Simulation summary

compound; space group; case; functional; remark; result
hexagonal vanadium mononitride; P-6m2; chromium impurity atoms dissolved, rich limits set by the pure elements or spontaneous vacancies, ignoring other compounds; RPBE on r2SCAN geometries; not checked against measurements; "Q_int (equilibrium, V-rich, from the most stable site) 8.44 eV; Q_int (equilibrium, N-rich, from the most stable site) 10.38 eV"
NiSi2; Fm-3m; dissolved Os, rich limits set by the pure elements or spontaneous vacancies, ignoring other compounds; PBEsol on r2SCAN geometries; not checked against measurements; "Q_int (equilibrium, Ni-rich, from the most stable site) 4.75 eV; Q_int (equilibrium, Si-rich, from the most stable site) 6.11 eV"
hexagonal tantalum mononitride; P-62m; palladium impurity atoms dissolved, rich limits set by the pure elements or spontaneous vacancies, ignoring other compounds; PBEsol on r2SCAN geometries; "not checked against measurements; may not be converged with the cell's size; this route is in doubt"; "Q_int (equilibrium, Ta-rich, from the most stable site) 6.89 eV; Q_int (equilibrium, N-rich, from the most stable site) 9.58 eV"
hexagonal palladium silicide; P-62m; tungsten impurity atoms dissolved, rich limits set by the pure elements or spontaneous vacancies, ignoring other compounds; PBEsol on r2SCAN geometries; "not checked against measurements; a lower, disordered structure isn't counted; this route is in doubt"; "Q_int (equilibrium, Pd-rich, from the most stable site) 3.47 eV; Q_int (equilibrium, Si-rich, from the most stable site) 3.67 eV"
cubic niobium monocarbide; Fm-3m; sodium impurity atoms dissolved, rich limits set by the pure elements or spontaneous vacancies, ignoring other compounds; optB86b-vdW on r2SCAN geometries; "not checked against measurements; this route is in doubt"; "Q_int (equilibrium, Nb-rich, from the most stable site) 8.14 eV; Q_int (equilibrium, C-rich, from the most stable site) 8.27 eV"
hexagonal pentatitanium trisilicide; P63/mcm; gallium impurity atoms dissolved, rich limits set by the pure elements or spontaneous vacancies, ignoring other compounds; RPBE on r2SCAN geometries; not checked against measurements; "Q_int (equilibrium, Ti-rich, from the most stable site) 3.60 eV; Q_int (equilibrium, Si-rich, from the most stable site) 1.98 eV"
orthorhombic dinickel silicide; Pnma; cadmium impurity atoms dissolved, rich limits set by the pure elements or spontaneous vacancies, ignoring other compounds; DFT-r2SCAN; "not checked against measurements; the whole cell distorts, so it may depend on the cell's size; this route is in doubt"; "Q_int (equilibrium, Ni-rich, from the most stable site) 6.13 eV; Q_int (equilibrium, Si-rich, from the most stable site) 4.87 eV"
ZrSi2; Cmcm; dissolved Cr, rich limits set by the pure elements or spontaneous vacancies, ignoring other compounds; optB86b-vdW on r2SCAN geometries; not checked against measurements; "Q_int (equilibrium, Zr-rich, from the most stable site) 3.65 eV; Q_int (equilibrium, Si-rich, from the most stable site) 3.65 eV"
cubic trinickel silicide; Pm-3m; palladium impurity atoms dissolved, rich limits set by the pure elements or spontaneous vacancies, ignoring other compounds; RPBE on r2SCAN geometries; not checked against measurements; "Q_int (equilibrium, Ni-rich, from the most stable site) 4.15 eV; Q_int (equilibrium, Si-rich, from the most stable site) 4.71 eV"
tetragonal iridium dioxide; P42/mnm; lithium impurity atoms dissolved, rich limits set by the pure elements or spontaneous vacancies, ignoring other compounds; RPBE on r2SCAN geometries; not checked against measurements; "Q_int (equilibrium, Ir-rich, from the most stable site) 1.10 eV; Q_int (equilibrium, O-rich, from the most stable site) 2.93 eV"
tetragonal tantalum metal; P42/mnm; beryllium impurity atoms dissolved; PBEsol on r2SCAN geometries; the same calculation in r2SCAN missed its lab check; Q_int (equilibrium, from the most stable site) 2.00 eV
hexagonal zirconium diboride; P6/mmm; gold impurity atoms dissolved, rich limits set by the pure elements or spontaneous vacancies, ignoring other compounds; PBEsol on r2SCAN geometries; "not checked against measurements; may not be converged with the cell's size; this route is in doubt"; "Q_int (equilibrium, Zr-rich, from the most stable site) 10.49 eV; Q_int (equilibrium, B-rich, from the most stable site) 10.33 eV"
TaSi2; P6222; dissolved Re, rich limits set by the pure elements or spontaneous vacancies, ignoring other compounds; optB86b-vdW on r2SCAN geometries; not checked against measurements; "Q_int (equilibrium, Ta-rich, from the most stable site) 4.90 eV; Q_int (equilibrium, Si-rich, from the most stable site) 6.26 eV"
hexagonal niobium mononitride; P-6m2; gallium impurity atoms dissolved, rich limits set by the pure elements or spontaneous vacancies, ignoring other compounds; RPBE on r2SCAN geometries; not checked against measurements; "Q_int (equilibrium, Nb-rich, from the most stable site) 7.53 eV; Q_int (equilibrium, N-rich, from the most stable site) 9.44 eV"
WN; Pm-3m; dissolved Ir, rich limits set by the pure elements or spontaneous vacancies, ignoring other compounds; optB86b-vdW on r2SCAN geometries; not checked against measurements; "Q_int (equilibrium, W-rich, from the most stable site) 5.61 eV; Q_int (equilibrium, N-rich, from the most stable site) 6.69 eV"
cubic trimolybdenum silicide; Pm-3n; indium impurity atoms dissolved, rich limits set by the pure elements or spontaneous vacancies, ignoring other compounds; optB86b-vdW on r2SCAN geometries; not checked against measurements; "Q_int (equilibrium, Mo-rich, from the most stable site) 9.49 eV; Q_int (equilibrium, Si-rich, from the most stable site) 8.27 eV"